AlMnHf$_{4}$B$_{4}$ (P$\bar{6}$m2, no. 187)
functional: DFT (r2SCAN)
volume: 13.9 Å³ per atom

NbCo$_{2}$Si (P6$_{3}$/mmc, no. 194)
functional: DFT (r2SCAN)
volume: 12.5 Å³ per atom

Zr$_{2}$Hf$_{6}$C (P$\bar{3}$m1, no. 164)
functional: DFT (r2SCAN)
volume: 20.7 Å³ per atom

Ta$_{4}$SiBi$_{2}$ (I4/mcm, no. 140), ISPIN = 1
functional: r2SCAN+rVV10
volume: 19.5 Å³ per atom

NiCo$_{6}$Cr$_{3}$H$_{10}$ (C2/m, no. 12)
functional: DFT (r2SCAN)
volume: 6.9 Å³ per atom

InErCs$_{2}$Br$_{6}$ (C2/c, no. 15)
functional: r2SCAN+rVV10
volume: 37.0 Å³ per atom

AuSnO$_{4}$B (Cmcm, no. 63)
functional: r2SCAN+rVV10
volume: 13.5 Å³ per atom

Nb$_{4}$Ta$_{17}$Ti$_{2}$MnS$_{16}$ (Pm, no. 6)
functional: DFT-LDA
volume: 17.1 Å³ per atom

In$_{4}$NiC$_{2}$ (P$\bar{3}$, no. 147)
functional: DFT (r2SCAN)
volume: 19.2 Å³ per atom

Fe$_{2}$Co$_{3}$Ca$_{3}$O$_{12}$ (Pm, no. 6)
functional: r2SCAN+U
volume: 10.2 Å³ per atom

O$_{2}$Al$_{2}$F$_{8}$ (Immm, no. 71)
functional: r2SCAN+rVV10
volume: 10.3 Å³ per atom

Bi$_{4}$As$_{2}$Se$_{3}$ (P$\bar{3}$m1, no. 164)
functional: rev-vdW-DF2
volume: 28.2 Å³ per atom